DFT results

## RbBaInP2 (C2/m)
r2SCAN+rVV10 results
ΔE$_f$: -0.79 eV atom⁻¹

## tetragonal Ag$_2$CdGeTe$_4$ (I$\bar{4}$)
HSE06 results
calculated energy gap: 0.82 eV

## Ag5MgBeAl5Te12 (P1), (012) surface
r²SCAN results
surface energy: 0.38 J/m²

## tetragonal BZO (I4/mcm)
HSE06 results
calculated lowest direct bandgap: 4.70 eV
calculated band gap including spin-orbit coupling: 4.67 eV
experiment: BaZrO3 (cubic perovskite, Pm-3m): smallest direct gap 5.3 eV (Γ-Γ), band gap 5.3 eV

## triclinic Sr$_5$Ag$_6$Hg(AsO$_4$)$_6$ (P$\bar{1}$)
r2SCANh results
V/N: 14.9 Å³ per atom

## tetragonal KTaSi$_2$O$_7$ (P4bm)
r²SCAN results
self-trapped hole (STH) binding energy: 1.37 eV
energy of the self-trapped hole level above the valence band maximum: 3.15 eV

## cubic Bi$_3$Al$_5$O$_{12}$ (Ia$\bar{3}$d)
HSE06 results
calculated energy gap: 4.36 eV

## monoclinic CuZn$_3$Zr$_4$N$_8$ (Cm), neutral V$_{\mathrm{N}}$
r²SCAN results
change in total supercell magnetisation on introducing a vacancy: 0.85 μ_B

## orthorhombic elemental silver (Pmmm), non-spin-polarized
r2SCAN+rVV10 results
calculated density: 9.31 g/cm^3
cohesive energy per atom: 3.06 eV atom⁻¹
Fermi-level density of states: 0.244 per eV per atom
experiment: Ag (Fm-3m): density 10.5 g/cm³ (bulk), cohesive energy 2.953 eV per atom

## luzonite-type Ga$_3$AlAs$_4$
r2SCAN+rVV10 results
calculated density: 4.93 g/cm^3
energy relative to competing phases: 3 meV atom⁻¹
cohesive energy per atom: 3.61 eV atom⁻¹

## NaIrSi (P4/nmm)
r²SCAN results
area-weighted mean surface energy from the Wulff construction: 0.62 J/m²
area fraction of the dominant facet family in the Wulff shape: 69 %
Wulff shape flatness: 4.46
elongation of the equilibrium morphology: 1
sphericity of the Wulff shape: 0.65
E$_{form}$ (5 nm NP): -0.425 eV atom⁻¹

## tetragonal Al$_4$SnSb$_2$Te (P$\bar{4}$2m)
r²SCAN results
ε$_{static}$ (point-charge screening): 12.3

## cubic Nb$_3$Al$_2$C(210) surface (P4$_1$32)
r²SCAN results
surface energy: 2.58 J/m²

## NbMoO4 (P2/c), (11-1) surface
r²SCAN results
surface energy: 1.11 J/m²

## orthorhombic ZnAl$_2$SiN$_4$ (Pmn2$_1$)
r²SCAN results
G-modulus: 130 GPa
tensile modulus: 323 GPa

## tetragonal Co$_4$Ru$_2$OsGa$_5$ (P4/mmm)
r²SCAN results
total magnetic moment per atom: 0.01 μB/atom